Simulation summary

[PET-OMat-S (machine-learned potential)] AlMnS2ScSe2 (P1) (remark: doubtful: the cell and its end members may not have kept one structure): enthalpy of mixing ΔH_mix from the P1 end members MnSc2S2Se2 and MnAl2S2Se2 = 3.232 meV/atom
[SG4] InBiO2 (R-3m): softest optical mode frequency at q = 0 (negative if unstable) = 51.39 1/cm
[HSE06] wurtzite beryllium oxide (P63mc): computed min. direct gap = 9.586 eV; vs experiment: band gap = 10.5 eV
[r²SCAN] MnAl3 intermetallic (Pm-3m), P = 12 GPa: near-Fermi-level density of states (DOS, window half-width ≈ 0.2 eV) = 0.441 states/eV per atom, average band velocity magnitude at EF = 4.612 10⁵ m/s, spin polarization near the Fermi level = -40.92 %, largest local magnetic moment (spin contribution) = 2.334 μ_B